Simulation summary

Compound; Space group; Theory; Result
B2NP; P-4m2; PBEsol; "C33 504.9 GPa; C44 248.6 GPa; Poisson's ratio (Voigt–Reuss–Hill average) 0.146; empirically estimated Vickers hardness 32.43 GPa; longitudinal acoustic velocity (polycrystalline average) 12.71 km/s; transverse elastic wave velocity in the polycrystal 8.178 km/s"
BaAu2Si2; I4/mmm; HSE06; "C33 149.6 GPa; C44 60.39 GPa; Poisson's ratio (Voigt–Reuss–Hill average) 0.285; longitudinal acoustic velocity (polycrystalline average) 3.950 km/s; transverse elastic wave velocity in the polycrystal 2.164 km/s; Debye temperature ΘD from the average sound velocity 259.8 K"
Cd2Mg2KSb3; R-3m; PBEsol; "C33 41.32 GPa; C44 14.04 GPa; Poisson's ratio (Voigt–Reuss–Hill average) 0.251; longitudinal acoustic velocity (polycrystalline average) 3.380 km/s; transverse elastic wave velocity in the polycrystal 1.950 km/s; Debye temperature ΘD from the average sound velocity 207.7 K"
Cu5SbTe2; I4/mmm; r2SCAN+rVV10; "C33 48.37 GPa; C44 22.71 GPa; Poisson's ratio (Voigt–Reuss–Hill average) 0.295"
SnScRbBr6; P312; PBEsol; "C33 9.20 GPa; C44 5.28 GPa; Poisson's ratio (Voigt–Reuss–Hill average) 0.356; longitudinal acoustic velocity (polycrystalline average) 2.156 km/s; transverse elastic wave velocity in the polycrystal 1.021 km/s; Debye temperature ΘD from the average sound velocity 102.1 K"
Nb2TiCN2; I4mm; PBEsol; "C33 649.9 GPa; C44 144.4 GPa; ħω_p (directional average) 7.205 eV; in-plane Drude plasma frequency 8.476 eV; Drude ħω_p (c-axis component) 3.470 eV; orientation-averaged ρλ product 7.226 10⁻¹⁶ Ω m²"
Ir3PtRh4; R-3m; PBEsol; "C33 626.2 GPa; C44 171.3 GPa; maximum zone-centre phonon frequency ω_max of the modelled cell 245.0 cm⁻¹; energy of mixing ΔE_mix (reference states: IrRh and PtRh, both in space group R-3m) 20.70 meV per atom; Poisson's ratio (Voigt–Reuss–Hill average) 0.257; longitudinal acoustic velocity (polycrystalline average) 5.756 km/s"
Zr3Se2Te4; P-3m1; rVV10; "C33 43.37 GPa; C44 13.45 GPa; Poisson's ratio (Voigt–Reuss–Hill average) 0.236"